First-principles data

According to BEEF-vdW, Ag₄Ga in #121 has a N(E) within ~0.2 eV of EF of 0.432 states/eV per atom. At the r2SCAN+SOC level, ordered Hf₂.₅Zr₀.₅ZnO in #38 (at 16 GPa) shows a N(E) within ~0.2 eV of EF of 0.564 states/eV per atom.